Simulation summary

formula  symmetry  method  remark  result
orthorhombic La₄AuZn  Pnma  r²SCAN  -  electrons per atom (filled shells, Zn 3d) 9.9; band centre from the Fermi level (filled shells, Zn 3d) -7.10 eV
hexagonal SmPdZn  P-62m  r²SCAN  -  volume 20 Å³/atom
BaO  P63/m  r²SCAN+rVV10  -  volume 32 Å³/atom
rhombohedral Y₄Ir₃Ag  R-3m  r²SCAN  -  reflectance (450 nm) 35 %; reflectance (550 nm) 51 %; reflectance (633 nm) 58 %; reflectance (650 nm) 59 %
ZnCoTe3O8  C2  HSE  -  calculated band gap 4.1 eV
tetragonal Ca₂AgGa₄Al₃  P-4m2  r²SCAN  -  plasma frequency 4.57 eV; rms Fermi velocity 8.37 ×10⁵ m/s; resistivity times mean free path 20.6 ×10⁻¹⁶ Ω m²; lowest plasma frequency 2.25 eV; highest plasma frequency 5.37 eV; resistivity times mean free path along best axis 15.2 ×10⁻¹⁶ Ω m²
orthorhombic PrSiAs₃  Pna2₁  HSE  4f levels left out  calculated band gap 0.0 eV
tetragonal CaLaRu₂Ge₂  P4mm  r²SCAN  -  mean Bader charge (Ca) 1.34 e; mean Bader charge (La) 1.34 e; mean Bader charge (Ru) -0.69 e; mean Bader charge (Ge) -0.65 e
C4H3KN2O4  C2/c  r²SCAN+rVV10 shifted to the HSE06 gap  -  onset of direct absorption at 1 per μm 4.13 eV; calculated onset above band gap 0.04 eV; onset of direct absorption at 10 per μm 4.17 eV; direct absorption at 589 nm 0.00 per μm; efficiency of an ideal solar cell 0.5 μm thick by direct absorption 0.0 %
triclinic Au₄SnSb  P1  r²SCAN  -  states at the Fermi level 0.35 per eV per atom
triclinic AgSe₆Br₂  P-1  r²SCAN+rVV10  -  energy of formation -0.1 eV/atom
hexagonal V₄AlC₂Sb  P-6m2  r²SCAN  metallic, and in good metals electrons carry most of the heat  bulk over shear modulus 2.10; longitudinal sound speed 6.60 km/s; transverse sound speed 3.56 km/s; mean sound speed 3.98 km/s; Debye temperature 507 K; minimum lattice thermal conductivity 1.4 W/(m K)